Crystal	Space group	Theory	Remark	Result
Pb5Se3Te2	Immm	r²SCAN+rVV10	-	volume 31.0 Å³/atom
BSi2As	I-42d	GGA-PBEsol	-	bulk modulus 112 GPa
SnBa2Te3	P-3m1	r²SCAN	-	energy of formation -1.45 eV/atom
CsVOBr2Cl2	C2	HSE	doubtful: the cell and its end members may not have kept one structure	energy of mixing from CsVOCl4 and CsVOBr4 in the C2 structure -1.721 meV/atom
TaTlF6	Fm-3m	TASK	-	hole mass (harmonic mean over directions) 1.075 m_e
Au4W	R-3m	GGA-PBEsol	-	density of states within about 0.2 eV of the Fermi level 0.511 states/eV per atom; shear modulus (Hill average) 25.32 GPa; Young's modulus (Hill average) 72.88 GPa; elastic constant C11 251.4 GPa; elastic constant C12 220.4 GPa; elastic constant C13 148.7 GPa
Ba3O2S	P-3m1	r²SCAN	-	volume 24.7 Å³/atom
Mg5STe4	I-4m2	vdW-DF-cx	doubtful	hole mass (harmonic mean over directions) 0.491 m_e
Nb2O5	C2/m	r²SCAN	doubtful: two programs disagree under PBEsol	lattice constant c 5.483 Å
Hf2YB6	P6/mmm	DFT-LDA	-	energy of formation -0.93 eV/atom
MgZn2In2Se6	P1	PET-OMat-S+D3(BJ) (machine-learned potential)	-	bulk modulus 39 GPa
Cd8S2Te3Se3	P1	SevenNet-l3i5 (machine-learned potential)	-	energy of formation -0.56 eV/atom
SnSi3	Pmmn	WC	-	volume 23.6 Å³/atom
Rb2PtTe2	Immm	GGA-PBEsol	without LO-TO splitting	top optical phonon 187 cm-1
ReHfS2Te2	P3m1	rVV10	-	density of states within about 0.2 eV of the Fermi level 0.616 states/eV per atom; shear modulus (Hill average) 13.37 GPa; Young's modulus (Hill average) 36.28 GPa; elastic constant C11 90.51 GPa; elastic constant C12 64.59 GPa; elastic constant C13 16.23 GPa
Ba3Sr3AsP2Br3	Cm	GAM	doubtful	mean electron mass 0.50 m_e